First-principles data

| Compound | Symmetry | Method | ΔEf [eV/atom] |
|---|---|---|---|
| RbThTeF3 | P3m1 | r²SCAN | -3.3 |